Calculated properties

Within SCAN, a two-dimensional crystal of Sn$_{3}$S$_{2}$Se$_{4}$ (remark: doubtful) is found to have an ionisation energy of 6.5 eV. the ordered Mg$_{0.5}$Zn$_{0.5}$Se (10$\bar{1}$0) surface in R$\bar{3}$m, rhombohedral (6.6 Å thick) was studied in r²SCAN+rVV10, where its ionisation energy equals 5.1 eV.